First-principles data

When the band of the O-H stretch of hydrogen-bonded OH bonded to two Al (the higher in wavenumber of 2 such; 2 modes per cell) at the reacting site after the step O-H* + O-MoF5* → (O)2MoF4* + HF (earlier: MoF6 binds at O-H and loses F as HF) on hydroxylated α-Al2O3(0001) with a bridging OH density of 15.3 nm⁻² (1.4 nm² surface cell) is calculated with rev-vdW-DF2 (remark: the product may have lower forms), the mean length of the bonds involved in the stretch is 0.981 Å.